Computed values

- AlAs2Ga (space group P3m1, trigonal), point defect Cd(Ga) (site 3 of 3), 1 out of 9: PBEsol unit-cell edge length a 4.012 Å, c lattice constant 19.95 Å, doped-site bond distance d_avg, averaged over the 4 nearest neighbours 2.588 Å, relative change in mean atomic volume 0.830 %
- BiAs (space group R3m), (11-20) surface, 16.7 Å film: HSE06 (remark: doubtful: the k-points may have missed a band edge, or a crossing of bands) calculated E_g 0.40 eV